Computed values

compound, symmetry, case, method, remark, result
cubic Y₂O₃, -, "N dopant on an O site (N_O), charge -1, C1 symmetry, local vibrational mode: the only one", DFT (r2SCAN), "its lab check passed, but had no case like this", harmonic wavenumber shift Δν for ¹⁵N-for-¹⁴N substitution at the defect's nitrogen atom -14.7 cm^-1
alpha-Al2O3, R-3c, "C on O's site next to interstitial H, charge +1, C1 symmetry, local vibrational mode: the 2nd highest of 3, a bend or wag of H across its bond to C", DFT (r2SCAN), -, "H→D isotope shift of the defect's harmonic vibrational frequency -318.2 cm^-1; ν(H)/ν(D) (harmonic, H → D at the defect) 1.346"